crystal & space group & method & remark & DOS within ~0.4 eV of EF [states/eV per atom] \\
\hline
hexagonal ordered Ta0.5Nb0.5B2 & P6/mmm, #191 & N12 & doubtful & 0.328 \\